Calculations on a Cu<sub>4</sub>HfTe<sub>4</sub>(001) slab (I-42m) with r2SCAN+rVV10 yield an E<sub>surf</sub> of 0.60 J/m². Calculations on a ZrTiPd(011) slab (Amm2) with r2SCAN meta-GGA yield an E<sub>surf</sub> of 1.79 J/m². With GW (G0W0 from r2SCAN), we obtain for Ba2Si5N8 (Pmn21) (start: r²SCAN) a computed bandgap energy of 4.69 eV. When it is measured, the optical gap is 4.0 eV (approximate, reflection spectra). Calculations on SnHgAg$_{2}$Te$_{2}$Se$_{2}$ (P1, no. 1) (no spin) with r2SCAN+rVV10 yield a computed bandgap energy of 0.09 eV. With optB86b-vdW, we obtain for NaZr3Te6 (P-31m) a ΔE<sub>f</sub> of -0.92 eV/atom. With r2SCAN meta-GGA, we obtain for a Ta<sub>2</sub>Ni<sub>3</sub>Rh<sub>3</sub>(100) slab (Amm2) (slab: large) a ΔE_F* (r2SCAN) of -1.446 eV. With DFT (PBEsol), we obtain for LaCo<sub>4</sub>B (P6/mmm) a total magnetic moment per atom of 0.54 Bohr magnetons per atom. Experimentally, LaCo4B (P6/mmm) has a saturation moment per atom of 0.533 μB (CeCo4B type). Calculations on SrSiF6 (R-3m) with r2SCAN+U yield a density ρ of 4.10 g/cm3 and an energy relative to competing phases of -106 meV per atom. Calculations on Ca2RuGe2 (C2/m) with r2SCANh yield a density ρ of 5.02 g/cm3 and an energy relative to competing phases of 51 meV per atom. Calculations on tetragonal SrWO<sub>4</sub> with r2SCAN meta-GGA yield a ΔE<sub>f</sub> of -2.89 eV/atom. In experiments on it, the formation enthalpy is -1656 kJ/mol (tetragonal). With HSE06 hybrid DFT, we obtain for Ca<sub>2</sub>TiO<sub>4</sub> (Fd-3m) a computed E<sub>g</sub>^dir of 5.85 eV. With HSE06 hybrid DFT, we obtain for KYRuH<sub>6</sub> (F-43m) a computed E<sub>g</sub>^dir of 3.74 eV. Calculations on the (110) surface of Li5Pd3 (Cmmm) with BEEF-vdW, on RPBE's structures yield a ΔE<sub>ads</sub> of H* (DFT, BEEF-vdW) of -0.49 eV, a ΔE<sub>ads</sub> of S* (DFT, BEEF-vdW) of -2.23 eV and a BEEF-vdW adsorption energy of H relative to that of S of 1.74 eV. With r2SCAN meta-GGA, we obtain for the (213) surface of MnBe2Si (I-4m2) an E<sub>surf</sub> of 2.26 J/m². Calculations on NbBO4 (I41/amd) with r2SCAN meta-GGA yield an elongation of the equilibrium crystal shape of 1, a flatness of the Wulff construction of 1.56, a mean surface energy of the equilibrium morphology of 0.959 J/m², an E<sub>form</sub> (5 nm NP) of -2.724 eV/atom and an equilibrium morphology sphericity of 0.86. Calculations on the (110) surface of HfNb4Sb4 (I4/m) with r2SCAN meta-GGA yield an E<sub>surf</sub> of 0.84 J/m². With r2SCAN meta-GGA, we obtain for Cd<sub>2</sub>GeSiP<sub>4</sub> (I-4) a cell volume per atom of 21.8 A^3/atom. With GW (G0W0 from r2SCAN), we obtain for CsNdS<sub>2</sub> (P6<sub>3</sub>/mmc) (start: r²SCAN) (remark: 4f levels left out) a computed bandgap energy of 3.88 eV. Calculations on a Na<sub>2</sub>Mg<sub>3</sub>Br<sub>8</sub>(10-11) slab (R-3m) with r2SCAN meta-GGA yield an E<sub>surf</sub> of 0.21 J/m². Calculations on a neutral N vacancy in Zr<sub>8</sub>O<sub>2</sub>N<sub>3</sub> (C2/m) (μ_N at the N-rich limit) with r2SCAN meta-GGA yield a defect formation enthalpy ΔH<sub>f</sub> of 3.54 eV. With r2SCAN+rVV10, we obtain for La<sub>4</sub>Au<sub>2</sub>O (Fd-3m) a ΔE<sub>f</sub> of -1.37 eV/atom. Calculations on CdZnTe2 (I-42d) with G0W0 with spin-orbit coupling yield a computed bandgap energy of 1.83 eV. With HSE06 hybrid DFT, we obtain for Cu2HgGeTe3Se (Cm) a computed E<sub>g</sub>^dir of 0.39 eV. With r2SCAN meta-GGA, we obtain for a LiAg<sub>15</sub>Ga<sub>16</sub>Se<sub>24</sub>S<sub>8</sub>(110) slab (P1) an E<sub>surf</sub> of 0.41 J/m². Calculations on Hf3Si (P42/n) with r2SCAN meta-GGA yield an elongation of the equilibrium crystal shape of 1, a flatness of the Wulff construction of 1.01, a percentage of total facet area from the dominant form in the equilibrium morphology of 21 %, a mean surface energy of the equilibrium morphology of 2.13 J/m², an E<sub>form</sub> (5 nm NP) of -0.228 eV/atom and an equilibrium morphology sphericity of 0.97. With r2SCAN+rVV10, we obtain for FeCrTeO6 (P42nm) a total magnetic moment per atom of 0.22 Bohr magnetons per atom. With HSEsol, we obtain for Mg<sub>16</sub>Sn<sub>15</sub>GeAs<sub>16</sub>P<sub>16</sub> (C2) a computed band gap with SOC of 1.69 eV, a density ρ of 4.01 g/cm3 and an energy relative to competing phases of 13 meV per atom. With r2SCAN meta-GGA, we obtain for Ca<sub>3</sub>Nb<sub>2</sub>O<sub>8</sub> (R-3m) a total magnetic moment per atom of 0.00 Bohr magnetons per atom. With r2SCAN meta-GGA, we obtain for Y<sub>2</sub>IrGe (Amm2) a cell volume per atom of 22.2 A^3/atom. Calculations on wurtzite CdTe with HSE06 with spin-orbit coupling where it matters, at 300 K yield a HSE06 hole DOS mass of 0.57 m0. With r2SCAN meta-GGA, we obtain for RbCu<sub>3</sub>O<sub>2</sub> (P-3m1) a density ρ of 4.38 g/cm3, an energy relative to competing phases of 11 meV per atom and a crystal binding energy relative to isolated atoms of 3.80 eV/atom. Calculations on zircon-type LuVO<sub>4</sub> with the study of doping limits (r2SCAN, against HSE06's band edges) yield a CBM energy minus n-type Fermi-level pinning energy of -0.85 eV and a p-type Fermi-level pinning energy above the valence-band maximum of 0.91 eV.